DFT results

gas-phase reaction Al(CH3)3 + Si(OH)2(OSiH3)2 → Al(OSi(OH)(OSiH3)2)(CH3)2 + CH4, second reactant: a molecular model of a geminal silanol; surface modeled: silica by PW6B95-D3(BJ)//ωB97X-D3(BJ) (remark: not checked against measurements) → ΔH‡(298 K) relative to separated reactants on the singlet surface -32.6 kJ mol⁻¹
gas-phase reaction SiF(CH3)3 → Si(CH2)(CH3)2 + HF by PBE0-D3(BJ) (remark: the same calculation in ωB97M-V missed its lab check on main-group barriers; the saddle lies below the separated products) → ΔH‡_298 (single step) 329.1 kJ mol⁻¹, single-step activation entropy at 298 K and 1 bar 11 J/(mol K)
the gas-phase ligand exchange PtCl2(CO)2 + Zn(C2H5)2 → Pt(C2H5)Cl(CO)2 + Zn(C2H5)Cl by r²SCAN-D4//ωB97X-D3(BJ) (remark: not checked against measurements) → ΔH‡(298 K) relative to separated reactants on the singlet surface 10.1 kJ mol⁻¹
the gas-phase addition RuO4 + H2O → RuO3(OH)2 by CCSD(T)//ωB97X-D3(BJ) (remark: not checked against measurements; its basis overbinds saddles with such heavy atoms, so the barrier is probably too low) → ΔH‡(298 K) relative to separated reactants on the singlet surface 125.3 kJ mol⁻¹
the gas-phase reaction SiH2F2 → SiHF + HF by ωB97M-V//PBE0-D3(BJ) (remark: this method missed its lab check on main-group barriers) → ΔH‡_298 (single step) 364.5 kJ mol⁻¹
the gas-phase silylation MoF6 + Si2H6 → Mo(SiH3)F5 + SiH3F by PW6B95-D3(BJ)//ωB97X-D3(BJ) (remark: not checked against measurements) → ΔH‡(298 K) relative to separated reactants on the singlet surface 143.5 kJ mol⁻¹
the gas-phase protolysis WO2Cl2 + HCOOH → WO2(HCOO)Cl + HCl by ωB97M-V//ωB97X-D3(BJ) (remark: this method missed its lab check on activation energies; a lower saddle may exist) → ΔH‡(298 K) relative to separated reactants on the singlet surface 25.6 kJ mol⁻¹
the gas-phase reaction SiH2Me2 + NH3 → SiHMe2(NH2) + H2 by ωB97M(2)//PBE0-D3(BJ) (remark: not checked against measurements; the barrier from the reactants' complex may be much higher) → one-step activation enthalpy at 298 K relative to the separated reactants 173.4 kJ mol⁻¹
the gas-phase reaction Sb(NHtBu)3 → Sb(NH2)(NHtBu)2 + Me2C=CH2 by PBE0-D3(BJ) (remark: not checked against measurements) → ΔH^‡(298 K), single step 262.2 kJ mol⁻¹, single-step entropy of activation, ΔS‡, at 298 K and 1 bar -2 J/(mol K)
ligand-exchange pathway from SiH(CH₃)₃ + BH₃ to SiH₂(CH₃)₂ + BH₂CH₃ in the gas phase by ωB97M-V//ωB97X-D3(BJ) (remark: not checked against measurements) → ΔH‡(298 K) relative to separated reactants on the singlet surface 45.3 kJ mol⁻¹
gas-phase reaction TiH4 + NH3 → TiH3(NH2) + H2 by ωB97M-V//PBE0-D3(BJ) (remark: not checked against measurements; the reactants first form a complex; the barrier from the reactants' complex may be much higher) → one-step activation enthalpy at 298 K relative to the separated reactants -24.5 kJ mol⁻¹, Gibbs free energy of activation at 298 K and 1 bar (one step, relative to separated reactants) 11 kJ mol⁻¹, Gibbs free energy of activation at 500 K and 1 bar (one step, relative to separated reactants) 36 kJ mol⁻¹, Gibbs free energy of activation at 700 K and 1 bar (one step, relative to separated reactants) 60 kJ mol⁻¹
gas-phase reaction SiH3(NsBu2) + H2O → SiH2(NsBu2)(OH) + H2 by r²SCAN-D4//PBE0-D3(BJ) (remark: not checked against measurements; the barrier from the reactants' complex may be much higher) → one-step activation enthalpy at 298 K relative to the separated reactants 116.5 kJ mol⁻¹